Compound	Space group	System	Method	Result
Ga5P2As3	R3m	-	DFT-r2SCAN	volume 22 Å³/atom
WTi2Si6	C222	Mg_Ti defect, 1 in 8	DFT-PBEsol	density of states within about 0.4 eV of the Fermi level 0.317 states/eV per atom